## Pt2Sc2O7 (space group C2/c)
TASK results
calculated energy difference ΔE_g between the smallest direct and fundamental band gaps in TASK: 0.12 eV